Computed values

interstitial C near SiO2 on the (0001) and (000-1) faces of 4H-SiC, a-SiO2/4H-SiC(000-1) C-face, interface 2, 4.5 Å into the a-SiO2, q = +2: 1 O + 1 Si neighbours, q = -2: 1 O + 2 Si neighbours / r2SCAN (remark: one site in one model; includes a wider rearrangement of the stack; its rebonding leaves an atom further out short of a bond; involves a charge that breaks a bond of the interface's own; not converged with the cell's size; the same calculation in HSE06 missed its lab check) / transition level above valence band of 4H-SiC (0/-1): 2.44 eV